compound, space group, case, functional, remark, result
Co3Cr2Mn, #12, cell parameters taken from MnPt2Co3, PBEsol, doubtful, D(E) averaged from about 0.2 eV below to about 0.2 eV above E_F 1.383 states/eV per atom; degree of spin polarisation around E_F -33.44 %; maximum atom-resolved spin moment 2.496 Bohr magnetons
FeHf3, #63, "(001) biaxial strain, ε = +1%", PBEsol, -, "D(E) averaged from about 0.2 eV below to about 0.2 eV above E_F 1.113 states/eV per atom; strain energy 2.071 meV/atom; average in-plane normal stress (+ tensile, − compressive) 1.611 GPa"
HfN2Ti, #166, external pressure of 2 GPa, PBEsol, -, D(E) averaged from about 0.2 eV below to about 0.2 eV above E_F 0.384 states/eV per atom; avg. Fermi velocity v_F 6.718 10⁵ m/s
CNi3, #182, "(10-10) biaxial strain, ε = +1.5%", r²SCAN, -, "D(E) averaged from about 0.2 eV below to about 0.2 eV above E_F 0.619 states/eV per atom; strain energy 3.847 meV/atom; average in-plane normal stress (+ tensile, − compressive) 4.226 GPa"
Au4Ge3La, #123, -, r²SCAN, -, D(E) averaged from about 0.2 eV below to about 0.2 eV above E_F 0.376 states/eV per atom
As2Si2TaV, #99, "(110) biaxial strain, ε = +2.4%", HSE06, -, "D(E) averaged from about 0.2 eV below to about 0.2 eV above E_F 0.176 states/eV per atom; strain energy 21.53 meV/atom; average in-plane normal stress (+ tensile, − compressive) 9.100 GPa"
Ga2Ir2Mg, #127, -, HSE12s, -, D(E) averaged from about 0.2 eV below to about 0.2 eV above E_F 0.202 states/eV per atom
Mo2ReS4Se2, #8, "(001) biaxial strain, ε = -1.5%", rev-vdW-DF2, "doubtful: the average over energy may be far from the value at the Fermi level itself, and can even change the other way", D(E) averaged from about 0.2 eV below to about 0.2 eV above E_F 0.520 states/eV per atom
Cr3RuTa2, #166, -, r²SCAN-L, -, D(E) averaged from about 0.2 eV below to about 0.2 eV above E_F 1.423 states/eV per atom
Pt3SSe3Te2, #8, "(001) biaxial strain, ε = +1%", HSE06, -, D(E) averaged from about 0.2 eV below to about 0.2 eV above E_F 0.212 states/eV per atom
RuTa2W2, #139, -, r²SCAN+rVV10, -, D(E) averaged from about 0.2 eV below to about 0.2 eV above E_F 0.677 states/eV per atom
Co2TaW, #11, -, PBEsol, -, D(E) averaged from about 0.2 eV below to about 0.2 eV above E_F 0.865 states/eV per atom
GePtS2Te2, #164, cell parameters taken from GeSnS2Te2, LDA, -, D(E) averaged from about 0.2 eV below to about 0.2 eV above E_F 0.361 states/eV per atom
Hf3W, #71, -, r²SCAN, -, D(E) averaged from about 0.2 eV below to about 0.2 eV above E_F 0.891 states/eV per atom; avg. Fermi velocity v_F 3.836 10⁵ m/s; G_H 60.37 GPa; Young's modulus (Voigt–Reuss–Hill average) 156.8 GPa; Poisson's ratio (Voigt–Reuss–Hill average) 0.299; polycrystalline longitudinal sound velocity 3.798 km/s
BaAu3Ni2, P6/mmm, -, r²SCAN, "doubtful: the cells may be in different spin or electronic states, so their differences needn't come from the stated change", D(E) averaged from about 0.2 eV below to about 0.2 eV above E_F 0.569 states/eV per atom
Ag2Co3Mo2, #160, cell parameters taken from Ti2Co3Ag2, PBEsol, -, D(E) averaged from about 0.2 eV below to about 0.2 eV above E_F 1.172 states/eV per atom; degree of spin polarisation around E_F -28.79 %; maximum atom-resolved spin moment 1.752 Bohr magnetons
AuMgSb, #216, -, PBEsol, -, D(E) averaged from about 0.2 eV below to about 0.2 eV above E_F 0.182 states/eV per atom; avg. Fermi velocity v_F 7.055 10⁵ m/s
BiTaTe4, #12, -, rev-vdW-DF2, -, D(E) averaged from about 0.2 eV below to about 0.2 eV above E_F 0.408 states/eV per atom
D022 AlNi3, -, -, HSE06, "doubtful: the average over energy may be far from the value at the Fermi level itself, and can even change the other way", D(E) averaged from about 0.2 eV below to about 0.2 eV above E_F 0.458 states/eV per atom
La3NiRu2Sn3, #189, -, LDA, -, D(E) averaged from about 0.2 eV below to about 0.2 eV above E_F 0.630 states/eV per atom
O4Sr2Ta, #139, +1.5% axial strain in the [100] direction, LDA, -, D(E) averaged from about 0.2 eV below to about 0.2 eV above E_F 0.355 states/eV per atom
AlAu4GaLa2Zn2, #21, shear strain of +3.6% between the [100] and [010] directions, GAM, "doubtful: the k-mesh, or the interpolation on it, may be too coarse", D(E) averaged from about 0.2 eV below to about 0.2 eV above E_F 0.717 states/eV per atom
Ni2PtSi4, #166, -, r²SCAN, -, D(E) averaged from about 0.2 eV below to about 0.2 eV above E_F 0.252 states/eV per atom; G_H 73.67 GPa; Young's modulus (Voigt–Reuss–Hill average) 194.5 GPa; single-crystal elastic constant C11 265.1 GPa; single-crystal elastic constant C12 174.7 GPa; single-crystal elastic constant C13 87.68 GPa
SSn3, #25, "(001) biaxial strain, ε = +1%", SCAN, "doubtful: the k-mesh, or the interpolation on it, may be too coarse", D(E) averaged from about 0.2 eV below to about 0.2 eV above E_F 0.361 states/eV per atom; avg. Fermi velocity v_F 8.058 10⁵ m/s
Cr6InSi, #200, "(001) biaxial strain, ε = +1%", r²SCAN+rVV10, -, D(E) averaged from about 0.2 eV below to about 0.2 eV above E_F 0.636 states/eV per atom
BeSe2, #12, external pressure of 2 GPa, r²SCAN, doubtful, D(E) averaged from about 0.2 eV below to about 0.2 eV above E_F 0.169 states/eV per atom; avg. Fermi velocity v_F 5.308 10⁵ m/s; enthalpy with the Pnnm phase taken as zero 89.48 meV/atom
Nb3OsZr, #160, -, MS-PBEl, -, D(E) averaged from about 0.2 eV below to about 0.2 eV above E_F 0.891 states/eV per atom
Pd5Au, Cmmm, -, PBEsol, -, D(E) averaged from about 0.2 eV below to about 0.2 eV above E_F 1.789 states/eV per atom
La2Rh4CuBi3, P-4m2, -, HSE06, -, D(E) averaged from about 0.2 eV below to about 0.2 eV above E_F 0.368 states/eV per atom
B4Nb3, #71, shear strain of +1.5% between the [010] and [100] directions, LAK, -, D(E) averaged from about 0.2 eV below to about 0.2 eV above E_F 0.274 states/eV per atom
Ni3P2, #127, external pressure of 6 GPa, r²SCAN, -, D(E) averaged from about 0.2 eV below to about 0.2 eV above E_F 0.254 states/eV per atom
Cu5Mn, #38, -, PBEsol, not the ground state, D(E) averaged from about 0.2 eV below to about 0.2 eV above E_F 0.470 states/eV per atom; degree of spin polarisation around E_F -27.37 %; maximum atom-resolved spin moment 3.296 Bohr magnetons